Calculated properties

formula  system  theory  remark  lg of the uptake rate on surface-oxidised W relative to that on SiO₂, at 150 °C  lg of the uptake rate on surface-oxidised W relative to that on SiO₂, at 250 °C  lg of the uptake rate on surface-oxidised W relative to that on SiO₂, at 350 °C
W native oxide (a-WO₃ model, OH coverage 4.1 nm⁻²) versus a-SiO₂ (OH coverage 4.1 nm⁻²)  initial uptake of HfCl4 with no inhibitor, 10 Pa precursor partial pressure  transition-state theory on rev-vdW-DF2//r2SCAN+rVV10 (no better than guessing on published processes)  this method missed its lab check on sticking probabilities; first steps on ideal surfaces, not a film's selectivity; one patch of a glass that a learned potential made; the slab has a lower form; this approach missed its lab check on selectivity  0.1  0.4  0.9